Calculated properties

Within r2SCAN+rVV10, Ba4SnS5 in I4 is found to have an E_f of -2.04 eV/atom.

GaV3O9(1 0 0) surface in C2/c was studied in the study of adsorption in HSE06+D4 (starting from r2SCAN's structures), where its HSE06-D4 adsorption energy of OH equals 1.29 eV.